compound  system  method  remark  calculated bandgap from the top of the filled bands to the bottom of the empty bands in the doped cell, on the sampled k-mesh [eV]
4H-SiC (P63mc) with N on 1.56% of the Si sites (7.6×10²⁰ cm⁻³)  periodic array of neutral dopants, site beside 4 C (quasi-cubic), at the undoped r2SCAN lattice, site symmetry m, no spin-orbit coupling  LAK on r2SCAN geometries  not checked against measurements; another form is close in energy, and other methods may prefer it  0.988